revTPSS gives Na2ScSbTe4 in P2/m (remark: doubtful: it includes the strain energy of another functional's geometry) a heat of formation of -0.88 eV per atom.